## low-cristobalite SiO₂ (101) facet terminated by single silanols at 4.9/nm², Ge atom (in C10H28GeO2SbSi2; bonded to 2 O and Sb, and to O of the surface) of the adsorbed product of the step O-Ge(OEt)3* + Sb(SiMe3)3 → O-Ge(OEt)2(Sb(SiMe3)2)* + SiMe3(OEt) (earlier: Ge(OEt)4 binds at O-H and loses OEt as EtOH), coverage 0.61 per nm²
PBEsol ΔSCF on r2SCAN+rVV10 geometries results
remark: not checked against measurements; a 3p hole stands in for the 3d one; the product may have lower forms; less sure, as electrons probably drifted into a level that the hole pulls down
core-level Ge 3d5/2 binding-energy shift (relative to Ge bonded to 4 O in gaseous Ge(OEt)4): -0.11 eV